Crystal & Space group & System & Functional & Remark & Result \\
\hline
Ti$_{4}$GaS$_{8}$ & F$\bar{4}$3m & Br$_\text{S}$ center (3-fold site), 12.5% Br & SCAN+rVV10 & - & mean density of states in a window of roughly ±0.4 eV centred on E$_{F}$ 0.663 states/eV per atom \\
TaW$_{2}$S$_{6}$ & Cm & N$_\text{S}$ center (site 1 of 6), 1 in 30 & r2SCAN+D3(BJ) & doubtful: the average over energy may be far from the value at the Fermi level itself, and can even change the other way & mean density of states in a window of roughly ±0.4 eV centred on E$_{F}$ 0.287 states/eV per atom \\
HfNb$_{2}$Zr$_{3}$GeSi$_{2}$ & Amm2 & - & HSE06 & - & mean density of states in a window of roughly ±0.4 eV centred on E$_{F}$ 0.295 states/eV per atom \\
Ti2Ru & P4/mmm & Ag substituting for Ru, 1 in 8 & r²SCAN & - & mean density of states in a window of roughly ±0.4 eV centred on E$_{F}$ 0.840 states/eV per atom \\
TbTi2Ga4 & I4/mmm & Nb substituting for Ti, 1 in 8 & PBEsol & - & mean density of states in a window of roughly ±0.4 eV centred on E$_{F}$ 1.553 states/eV per atom; spin polarization near the Fermi level -51.48 %; M$_{tot}$ per cell 24.08 μ_B; largest atomic spin magnetic moment 5.942 μ_B \\
Sc$_{2}$ZrPd$_{3}$ & P4/mmm & neutral v$_\text{Zr}$ center, 24-atom cell & HISS & - & mean density of states in a window of roughly ±0.4 eV centred on E$_{F}$ 0.565 states/eV per atom \\
CuInSn$_{2}$ & P4/mmm & neutral v$_\text{In}$ center, 32-atom cell & MGGAC & - & mean density of states in a window of roughly ±0.4 eV centred on E$_{F}$ 0.391 states/eV per atom \\
La2Pt3NiGa4 & P-4m2 & - & r2SCAN+rVV10 & - & mean density of states in a window of roughly ±0.4 eV centred on E$_{F}$ 0.661 states/eV per atom \\
Zr$_{5}$Ni$_{4}$Al & P4/m & - & AM05 & - & mean density of states in a window of roughly ±0.4 eV centred on E$_{F}$ 0.799 states/eV per atom \\
Ti$_{5}$Cr$_{2}$C$_{2}$N$_{5}$ & R3m & - & MS-PBEl & - & mean density of states in a window of roughly ±0.4 eV centred on E$_{F}$ 0.320 states/eV per atom; spin polarization near the Fermi level 3.24 %; largest atomic spin magnetic moment 2.435 μ_B \\
Ca$_{6}$InO$_{8}$ & Fm$\bar{3}$m & - & AM05 & - & mean density of states in a window of roughly ±0.4 eV centred on E$_{F}$ 0.707 states/eV per atom \\
ScAu$_{4}$Zn$_{2}$Al & R$\bar{3}$m & - & r²SCAN & - & mean density of states in a window of roughly ±0.4 eV centred on E$_{F}$ 0.354 states/eV per atom \\
MgNi2Sb & Fm-3m & Mn substituting for Ni, 1 in 16 & r²SCAN & - & mean density of states in a window of roughly ±0.4 eV centred on E$_{F}$ 0.426 states/eV per atom; spin polarization near the Fermi level 1.10 %; M$_{tot}$ per cell 3.682 μ_B; largest atomic spin magnetic moment 3.662 μ_B \\
ZrIrPt$_{2}$ & P4/mmm & neutral N$_\text{i}$ center, 32-atom cell & PBEsol & - & mean density of states in a window of roughly ±0.4 eV centred on E$_{F}$ 0.483 states/eV per atom \\
Ti$_{5}$MnRh$_{6}$ & P2/m & - & r²SCAN & - & mean density of states in a window of roughly ±0.4 eV centred on E$_{F}$ 0.838 states/eV per atom; spin polarization near the Fermi level -8.73 %; largest atomic spin magnetic moment 4.110 μ_B \\
alpha-NbPd$_{3}$ & - & Ge$_\text{Nb}$ center, 1 in 9 & r²SCAN & - & mean density of states in a window of roughly ±0.4 eV centred on E$_{F}$ 0.465 states/eV per atom \\
FeCo2Ni4 & R3m & - & r²SCAN & - & mean density of states in a window of roughly ±0.4 eV centred on E$_{F}$ 0.940 states/eV per atom; spin polarization near the Fermi level -71.04 %; largest atomic spin magnetic moment 2.880 μ_B \\
MgY2ScC & P4/mmm & neutral Mg-on-Sc antisite, 40-atom cell & r2SCAN+SOC & - & mean density of states in a window of roughly ±0.4 eV centred on E$_{F}$ 0.825 states/eV per atom \\
Ba$_{2}$Ag$_{4}$Ga$_{3}$Al & C222 & - & AM05 & - & mean density of states in a window of roughly ±0.4 eV centred on E$_{F}$ 0.589 states/eV per atom \\
NbVMo$_{6}$ & P4/mmm & Ta$_\text{Nb}$ center, 1 in 4 & HSE06 & - & mean density of states in a window of roughly ±0.4 eV centred on E$_{F}$ 0.411 states/eV per atom \\
Nb$_{10}$Sn$_{7}$ & P$\bar{3}$1m & neutral O$_\text{i}$ center, 34-atom cell & HSE03 & - & mean density of states in a window of roughly ±0.4 eV centred on E$_{F}$ 0.533 states/eV per atom \\
TiB & Pnma & Pb substituting for Ti, 6.25% Pb & r²SCAN & - & mean density of states in a window of roughly ±0.4 eV centred on E$_{F}$ 0.444 states/eV per atom \\
Li$_{3}$AgO$_{4}$ & Pmmm & - & rSCAN & - & mean density of states in a window of roughly ±0.4 eV centred on E$_{F}$ 0.201 states/eV per atom \\
LaZnSi & I$\bar{4}$m2 & neutral v$_\text{Zn}$ center, 30-atom cell & HSE06 & - & mean density of states in a window of roughly ±0.4 eV centred on E$_{F}$ 0.449 states/eV per atom \\